We ran GGA-PBE on Sb substituting for Ge (site 2 of 3) in Ge3Si3N8 (Cc) (1 in 6) and found that its net spin moment of the cell is 0.999 μB and its largest spin moment on one atom is 0.183 μB.

When tetragonal Sn₂Zr₂Sr₃BaO₁₂ (I4mm, tetragonal) is calculated with GGA-PBEsol, the volume is 13.9 Å³ per atom.

When the hexagonal Zn₄AuY (112̄0) surface (P6/mmm, hexagonal) (4.4 Å film) is calculated with r²SCAN+rVV10, the calculated band gap is 0.00 eV.

When the tetragonal NiCoHfSi₂ (100) surface (I4̄m2, tetragonal) (3.7 Å film) is calculated with GGA-PBEsol, the work function is 4.46 eV.